Compound	Space group	Method	Shear modulus [GPa]	Young's modulus [GPa]
ordered Ba0.2Sr0.8O	R-3m, No. 166	r2SCAN	46	117